Compound, Space group, System, Method, Lattice constant a [Å], Lattice constant c [Å], Mean distance from the doped site to its 12 nearest neighbours [Å], Change in volume per atom [%]
Co5Pt3Pd2, P4/mmm, "Au incorporated on the Co sublattice (Au_{Co}) (next to 4 Co, 4 Pd and 4 Pt), 20% Au doping", r²SCAN, 2.699, 19.06, 2.847, 4.599